First-principles data

Crystal	System	Functional	Remark	out-of-plane polar displacement of cations relative to anions in cation layer 1 [Å]	out-of-plane polar displacement of cations relative to anions in cation layer 2 [Å]	out-of-plane polar displacement of cations relative to anions in cation layer 3 [Å]	out-of-plane polar displacement of cations relative to anions in cation layer 4 [Å]	out-of-plane polar displacement of cations relative to anions in cation layer 5 [Å]	out-of-plane polar displacement of cations relative to anions in cation layer 6 [Å]
a shorted capacitor of tetragonal (P4mm) KNbO3 (001) between Pt(001) electrodes	16 cation planes thick, ending in NbO2 below and KO above, fcc Pt strained to fit the film, abrupt single-domain model, polarized toward the top interface, reached by spontaneous reversal from the opposite polarity, planes counted from the interface that the polarization points away from	r2SCAN+rVV10	not checked against measurements	0.03	0.14	0.16	0.11	0.16	0.11